Simulation summary

At the r²SCAN level, trigonal Ru3Co2V2Ta2TiCaSb6 (space group P3m1, No. 156) (temperature: 300) shows a c-axis lattice thermal conductivity at 300 K from the Boltzmann transport equation with r2SCAN of 2.99 W/(m·K).
According to r²SCAN, Nd2Zn6Ge3 (space group P-62m) has a r2SCAN full-QHA average linear CTE at 300 K of 18.4 ppm/K, a fraction of the positive contribution to thermal expansion canceled by modes with negative Grüneisen parameters at 300 K (r2SCAN) of 0.00 % and a Young's modulus times the square of the r2SCAN mean linear thermal expansion coefficient at 300 K of 39.3 J/(m³ K²).
At the r²SCAN level, Ba2SrC6F5 (space group P3m1) shows a calculated density of 4.74 g/cm³, a formation energy with respect to competing phases of 46 meV atom⁻¹, a cohesive energy per atom of 6.24 eV/atom and a DOS(EF) of 0.12 per eV per atom.
According to r²SCAN+rVV10, the (001) facet of triclinic Sn2TeS3Cl2 (space group P1, No. 1) has a surface energy per unit area of 0.10 J/m².
At the r²SCAN+rVV10, from the optical spectrum level, SrY3Te3I2 (space group P3m1) shows a Drude plasma energy ħω_p of 3.27 eV.
At the r²SCAN level, orthorhombic osmium sesquisilicide (Os2Si3) (space group Pbcn, No. 60) shows a bulk modulus B of 242 GPa.
According to Boltzmann equation in r²SCAN+U, rhombohedral ScMoB2O6 (space group R-3, No. 148) (temperature: 300) (remark: without scattering by spins) has an average lattice thermal conductivity at 300 K from the Boltzmann transport equation with r2SCAN+U of 22.77 W/(m·K), a smallest principal value of the r2SCAN+U lattice thermal conductivity tensor at 300 K of 19.1 W/(m·K) and a κ_lat anisotropy ratio (max/min) at 300 K from BTE calculations using r2SCAN with a Hubbard U correction of 1.29.
According to DD-r²SCANH, orthorhombic potassium magnesium phosphate (KMgPO4) (space group Pna21, No. 33) has a minimum direct energy gap less the fundamental gap with the dielectric-dependent hybrid DD-r²SCANH of 0.00 eV.
According to Boltzmann equation in PET-MAD, on a structure that the potential relaxed and DFT didn't, CuPd2O3 (space group P42/mmc) (temperature: 300) has an orientationally averaged κph at T = 300 K from the BTE with MLIP force constants of 31.06 W/(m·K), a MLIP-BTE lattice thermal conductivity κL in the best-conducting direction at 300 K of 37.87 W/(m·K), a lowest directional lattice thermal conductivity at 300 K from the Boltzmann transport equation with a machine-learning interatomic potential of 27.65 W/(m·K), a ratio of largest to smallest principal lattice thermal conductivity at 300 K from the phonon Boltzmann equation with a machine-learnt potential of 1.37, an isotropic average of κl at 300 K in the absence of isotopic disorder (MLFF-based Boltzmann transport calculation) of 32.31 W/(m·K) and a mean relative phonon linewidth at 300 K (BTE, machine-learning potential) of 0.95 %.
At the HSE06 level, triclinic In4B9Se9 (space group P-1, No. 2) shows a theoretical minimum direct band gap of 1.75 eV.
At the r²SCAN level, cubic Fe3CrSi4 (space group Im-3m, No. 229) shows a maximum on-site magnetic moment of 1.00 Bohr magnetons, a magnetisation μ0M of 0.19 T, an abs(P(EF)) of 64 % and an energetic preference for ferromagnetism over the lowest-lying alternative ordering of 18 meV per magnetic atom.
At the HSE06 level, triclinic Mn2Pb7Si6O21 (space group P-1, No. 2) shows a theoretical minimum direct band gap of 3.75 eV.
At the r²SCAN level, tetragonal Sc2AsSe (space group I41/amd, No. 141) shows a cell volume per atom of 20.5 Å3/atom.
At the full matrix elements in PBEsol, on HSE06's bands level, cubic Au7Rb4Cs4Br (space group P-43m, No. 215) (carriers: holes) shows a mobility of holes computed using the full matrix elements of 91 cm2/V·s.
At the Boltzmann equation in PET-OMat, on a structure that the potential relaxed and DFT didn't level, MgMnO3 (space group R-3) (temperature: 300) (remark: without scattering by spins) shows a lattice contribution to the thermal conductivity along b at 300 K (Boltzmann transport, ML interatomic potential) of 19.65 W/(m·K) and a lattice thermal conductivity along the c axis at 300 K (BTE, MLIP) of 14.36 W/(m·K).
At the r²SCAN level, monoclinic ordered KIn0.5Ga0.5Sn2 (space group Cc, No. 9) shows an E_f of -0.26 eV/atom.
At the r²SCAN level, orthorhombic BiYCs3Sb (space group Pccm, No. 49) shows a bulk modulus B of 12 GPa.
According to r²SCAN, mullite-type Ga4Bi2O9 has a magnetization M of 0.00 μB per atom.
According to r²SCAN+rVV10, tetragonal In2MgP4 (space group I-42d, No. 122) (temperature: 300, grain: 20) has a lattice thermal conductivity along the most conductive direction at 300 K (BTE, r2SCAN) of 6.89 W/(m·K), a r2SCAN-BTE orientationally averaged lattice thermal conductivity at 300 K in the isotopically pure limit of 6.44 W/(m·K), a four-phonon (4ph) share of scattering among the phonons responsible for heat transport at 300 K from the Peierls–Boltzmann equation in r2SCAN of 10.3 %, a MFP below which phonons contribute 50% of κ_lat at 300 K (r²SCAN, BTE) of 241.1 nm, a κ_lat along the a axis at 300 K from the phonon Boltzmann equation in r2SCAN of 6.19 W/(m·K) and a κL along b at 300 K (r2SCAN, phonon BTE) of 6.19 W/(m·K).
At the r²SCAN level, HfP2O7 (space group P21) shows a static dielectric constant of 6.8.
At the G0W0@r²SCAN level, orthorhombic ZrY3N4 (space group Cmmm, No. 65) (start: r²SCAN) shows a hot-electron lifetime at 2 eV (G0W0) of 5.9 fs, an electron λ_inel (2 eV, G₀W₀) of 4.0 nm and an electron λ_inel (5 eV, G₀W₀) of 1.3 nm.
At the r²SCAN+rVV10 level, Ca2Y3Te4Cl2 (space group P-3m1) shows a 555 nm reflectivity contrast between light polarizations of 2 points.
According to Boltzmann equation in r²SCAN+rVV10, rhombohedral ordered RbNaSnSbBr0.5Cl0.5 (space group R3m, No. 160) has an off-diagonal fraction κOD/κL at 300 K (BTE, r2SCAN) of 15.85 %, a lattice thermal conductivity anisotropy ratio κ_max/κ_min at 300 K (BTE, r2SCAN) of 1.62, a smallest eigenvalue of the κL tensor at 300 K (r2SCAN-BTE) of 0.60 W/(m·K), a mean fractional phonon linewidth at T = 300 K from r²SCAN Boltzmann transport calculations of 5.07 % and a lattice thermal conductivity (κxx + κyy + κzz)/3 at 300 K (r2SCAN, BTE) of 0.85 W/(m·K).
According to r²SCAN, orthorhombic PtPbO2 (space group Imma, No. 74) has an E_f of -0.91 eV/atom.